Computed values

freestanding (001)-oriented antipolar Pbca ZrO2 thin film with a thickness of 6 cation layers, 5 adsorbed H2O per face per 53 Å² surface unit cell, indices based on a 10.1 × 5.3 × 5.1 Å unit cell | r²SCAN+rVV10 (remark: not checked against measurements; the bare film is only metastable; some molecules are loosely bound and turn easily; sensitive to the arrangement of H) | ionisation potential shift relative to the clean slab (measured from the bulk valence band maximum, averaged over the two faces): -1.13 eV
freestanding (001)-oriented HfO2 thin film 3 cation layers thick, cut from the ferroelectric orthorhombic Pca2_1 phase, polarization along c, 1 OH⁻ adsorbed on the positive surface and 1 H⁺ on the negative surface per 26 Å² cell | r²SCAN+rVV10 (remark: not checked against measurements; the bare film is only metastable; sensitive to the arrangement of H) | ionisation potential shift relative to the clean slab (measured from the bulk valence band maximum, averaged over the two faces): -0.56 eV